DFT results

When substitutional O on the N site near the interface of Al2O3 on Al0.25Ga0.75N(0001) (3.6 Å from the Al2O3/Ga-face Al0.25Ga0.75N(0001) interface (interface 1), on the Al0.25Ga0.75N side) is calculated with HISS (remark: one site in one model; shallow levels aren't counted), the preferred charge state in the p-type limit (Fermi level at the Al0.25Ga0.75N VBM) is 1 e and the thermodynamically stable charge state at EF = E_CBM in Al0.25Ga0.75N is -1 e. When V_N near the SiO2/Al0.25Ga0.75N interface on the polar faces of Al0.25Ga0.75N (Al0.25Ga0.75N side of interface 2, the N-face (000-1) of Al0.25Ga0.75N facing SiO2, 5.9 Å in, 2 Al and 2 Ga neighbours) is calculated with TASK (remark: one site in one model; shallow levels aren't counted), the preferred charge state in the p-type limit (Fermi level at the Al0.25Ga0.75N VBM) is 3 e and the thermodynamically stable charge state at EF = E_CBM in Al0.25Ga0.75N is -1 e. When V_Al near the Si3N4/Al0.25Ga0.75N interface on the polar faces of Al0.25Ga0.75N (1.4 Å into the Al0.25Ga0.75N from interface 2 (N-face (000-1) Al0.25Ga0.75N against Si3N4), site bonded to 4 N) is calculated with r²SCAN (remark: one site in one model; shallow levels aren't counted; includes a wider rearrangement of the stack), the preferred charge state in the p-type limit (Fermi level at the Al0.25Ga0.75N VBM) is 3 e and the thermodynamically stable charge state at EF = E_CBM in Al0.25Ga0.75N is -3 e.